DFT results

| crystal | space group | theory | long-wavelength refractive index | electronic part of the relative permittivity (ε_el) | index of refraction n for 589 nm light | Δn (long-wavelength limit) | optical birefringence at 589 nm | absorption threshold for vertical transitions at α = 1 μm⁻¹ [eV] |
|---|---|---|---|---|---|---|---|---|
| Sr2ZnPdO5 | Cmc21 | r²SCAN shifted to the HSE06 gap | 2.28 | 5.21 | 2.46 | 0.285 | 0.365 | 2.51 |